DFT results

Compound & System & Method & Remark & Result \\
\hline
amorphous In-Ga-Zn oxide (In:Ga:Zn = 1:3:2) & O atom (bonded to 1 Ga and 2 Zn at 1.82 to 2.06 Å), defect-free, quenched sample 1 & LAK on r²SCAN geometries & such values missed their lab check; a learned potential made the glass & NQCC C_Q for ¹⁷O 5.27 MHz \\
amorphous InGaZnO₄ with a low mass density of 4.75 g cm⁻³ & O atom (bonded to 2 In and 1 Zn at 1.89 to 2.07 Å), defect-free, melt-quenched sample 4 & HSE06 on r²SCAN geometries & such values missed their lab check; a learned potential made the glass & NQCC C_Q for ¹⁷O 5.41 MHz \\
amorphous In-Ga-Zn-O (In:Ga:Zn = 3:1:2) & O atom (bonded to 1 In and 2 Ga at 1.84 to 2.12 Å), defect-free, melt-quenched sample 6 & LAK on r²SCAN geometries & such values missed their lab check; a learned potential made the glass & NQCC C_Q for ¹⁷O 4.83 MHz \\
amorphous In-Ga-Zn-O (In:Ga:Zn = 1:2:1) & O atom (bonded to 2 Ga and 2 Zn; 3.11 Å from the defect) at an O vacancy (charge +2; the missing O was bonded to 3 Ga; nearest metals Ga at 2.5 Å, Ga at 2.6 Å, Ga at 2.8 Å, Zn at 3.5 Å and Ga at 3.6 Å) & r2SCAN & such values missed their lab check; a learned potential made the glass; includes a lasting rearrangement of the glass & NQCC C_Q for ¹⁷O 2.83 MHz; quadrupolar asymmetry 0.69 \\
amorphous In-Ga-Zn-O (In:Ga:Zn = 2:1:1) & O atom (bonded to 4 In at 2.07 to 2.39 Å), defect-free, melt-quenched sample 2 & r²SCAN with semicore states & such values missed their lab check; a learned potential made the glass & NQCC C_Q for ¹⁷O -4.28 MHz \\
amorphous Ga-Zn oxide (Ga:Zn = 1:1) & O atom (bonded to 2 Ga and 1 Zn; 2.60 Å from the defect) at an O vacancy holding one H (charge +1; as H on metal; the missing O was bonded to 2 Ga and 2 Zn; nearest metals Ga at 1.8 Å, Zn at 2.0 Å, Ga at 2.5 Å, Zn at 2.7 Å and Zn at 2.9 Å) & r2SCAN & such values missed their lab check; a learned potential made the glass & NQCC C_Q for ¹⁷O 5.05 MHz; quadrupolar asymmetry 0.29 \\
amorphous In-Ga-Zn-O (In:Ga:Zn = 5:1:3) & O atom (bonded to 3 In and 1 Zn; 3.47 Å from the defect) at an O vacancy holding two H (charge +2; as one H on metal and a hydroxyl; the missing O was bonded to 3 In and 1 Zn; nearest metals In at 2.1 Å, In at 2.1 Å, In at 2.6 Å, Zn at 2.7 Å and In at 3.6 Å) & LAK on r²SCAN geometries & such values missed their lab check; a learned potential made the glass; includes a lasting rearrangement of the glass & NQCC C_Q for ¹⁷O -2.44 MHz \\
amorphous oxide of In and Zn in the atomic ratio 2:1 & O atom (bonded to 3 In and 1 Zn; 3.71 Å from the defect) at an O vacancy holding two H (charge 0; as two H on metals; the missing O was bonded to 4 In; nearest metals In at 2.1 Å, In at 2.2 Å, In at 2.7 Å, In at 3.0 Å and In at 3.5 Å) & r2SCAN & such values missed their lab check; a learned potential made the glass; the structure isn't a minimum in HSE06; the sign means little, as η is near 1 & NQCC C_Q for ¹⁷O 2.66 MHz; quadrupolar asymmetry 0.93 \\
amorphous In-Ga-Zn-O (In:Ga:Zn = 1:1:2) & O atom (bonded to 2 In and 2 Zn; 3.68 Å from the defect) at interstitial H (charge +1; as a hydroxyl; nearest metals Zn at 2.5 Å, Zn at 2.6 Å, In at 2.8 Å, Zn at 2.8 Å and Zn at 2.9 Å) & r2SCAN & such values missed their lab check; a learned potential made the glass & NQCC C_Q for ¹⁷O -3.70 MHz; quadrupolar asymmetry 0.18 \\
amorphous In-Ga-Zn oxide (In:Ga:Zn = 4:2:3) & O atom (bonded to 3 In and 1 Zn; 3.17 Å from the defect) at interstitial H (charge +1; as a hydroxyl; nearest metals Zn at 2.4 Å, In at 2.5 Å, Zn at 2.5 Å, In at 2.6 Å and In at 2.6 Å) & LAK on r²SCAN geometries & such values missed their lab check; a learned potential made the glass & NQCC C_Q for ¹⁷O -3.46 MHz \\